Simulation summary

DFT (PBEsol) run on MgIn2SeS2Te in P1 finished: volume = 28.1 Å³ per atom
WC run on fcc platinum, +0.5% biaxial strain in the (110) plane finished: density of states within about 0.2 eV of the Fermi level = 1.792 states/eV per atom, mean Fermi velocity = 4.314 10⁵ m/s, Drude plasma energy (mean over directions) = 8.761 eV, resistivity times mean free path, ρλ (mean over directions) = 3.475 10⁻¹⁶ Ω m², energy relative to the unstrained cell = 0.846 meV/atom, mean in-plane stress, positive in tension = 1.719 GPa [expt.: unstrained Pt (fcc, Fm-3m): plasma energy = 5.15 eV (optical)]
r2SCAN+rVV10 run on LaZrNi4Ga2 in P-6m2 finished: energy of formation = -0.51 eV per atom
HSE06 hybrid DFT run on Ta4W in R-3m, on the lattice of V4W finished: density of states within about 0.2 eV of the Fermi level = 0.634 states/eV per atom
DFT-LDA run on ZrMoS4 in Pm finished: lowest optical phonon at the zone centre (negative if imaginary) = 121.5 cm⁻¹
HSE06 hybrid DFT run on In5Al2As4P3 in R3m, +2.25% shear strain between [1-100] and [0001] finished: theoretical smallest direct gap = 1.055 eV, energy relative to the unstrained cell = 1.272 meV/atom, shear stress = 0.710 GPa
r2SCAN meta-GGA run on ordered InP0.25As0.75 in I-42m finished: energy of formation = -0.39 eV per atom
MGGAC run on ZrRu2Si in Fm-3m finished: theoretical smallest direct gap = 0.614 eV
SCAN run on AgCuTlInSe4 in I-4 (remark: doubtful: it includes the strain energy of another functional's geometry) finished: energy of formation = -0.35 eV per atom
r2SCAN meta-GGA run on Sr2AlTaO6 in I4/m finished: shear modulus (Hill average) = 119.2 GPa, Young's modulus (Hill average) = 295.2 GPa, elastic constant C11 = 354.6 GPa, elastic constant C12 = 90.29 GPa, elastic constant C13 = 120.4 GPa
r2SCAN+D3(BJ)-ATM run on CaO2 (calcium dioxide) in Pna21 (remark: without LO-TO splitting) finished: top optical phonon = 893 cm⁻¹
PET-OMat-S (machine-learned potential) run on YAlC in Cmcm finished: volume = 16.4 Å³ per atom
r2SCAN meta-GGA run on CaAgAs in F-43m (remark: without LO-TO splitting) finished: top optical phonon = 194 cm⁻¹
DFT (PBEsol) run on ordered WSi0.5Ge1.5 in Amm2 finished: lowest optical phonon at the zone centre (negative if imaginary) = 118.4 cm⁻¹, electron-phonon coupling constant λ = 0.200, electrons' mean free path at 300 K = 14.62 nm
HSE06 hybrid DFT run on Ca2Cu3Si in R-3m finished: density of states within about 0.2 eV of the Fermi level = 0.370 states/eV per atom
HSE06 hybrid DFT run on Sc2C (discandium carbide) in P-3m1, +1% biaxial strain in the (0001) plane finished: lowest optical phonon at the zone centre (negative if imaginary) = 201.1 cm⁻¹
HSE06 hybrid DFT run on ordered NbTiGe0.5Si0.5 in P4mm finished: theoretical band gap = 0.00 eV
PET-OMat-S (machine-learned potential) run on Ni2Sn in Pmmn finished: energy of formation = -0.08 eV per atom
r2SCAN meta-GGA run on Pb2Ag2SeTeF2 in P4mm finished: energy of formation = -1.14 eV per atom
DFT (PBEsol) run on SbAl3P4 in P3m1 finished: energy of formation = -0.26 eV per atom
r2SCAN meta-GGA run on NH4Br (ammonium bromide) in Imm2 (remark: doubtful: two programs disagree under PBEsol) finished: lattice constant a = 4.995 Å, lattice constant b = 6.798 Å, lattice constant c = 4.724 Å, mean distance from the Br site to its 4 nearest neighbours = 2.451 Å
GW (G0W0 from HSE06) run on K2CaZrS4 in P2/m finished: theoretical smallest direct gap = 2.887 eV
DFT (PBEsol) run on SrMgZnAl2 in Imm2 finished: resistivity at 300 K = 12.1 μΩ cm
HSE06 hybrid DFT run on Cd6Te5Se in Cm, +2.25% biaxial strain in the (010) plane, other dimensions held finished: mean distance to the nearest neighbour = 2.822 Å, shortest distance from Se to its first shell of neighbours = 2.727 Å, longest distance from Se to its first shell of neighbours = 2.764 Å